Computed values

Compound & Symmetry & Functional & Incompressibility [GPa] \\
\hline
Cu$_{20}$Be$_6$Si & Fm$\bar{3}$m, No. 225 & r²SCAN & 159 \\
Be$_2$Sb$_2$O$_7$ & P$\bar{1}$, No. 2 & r²SCAN & 170 \\
K3Ag3P2 & R-3m & r2SCAN+rVV10 & 31 \\
γ′-Fe$_3$PtN & - & r²SCAN & 217 \\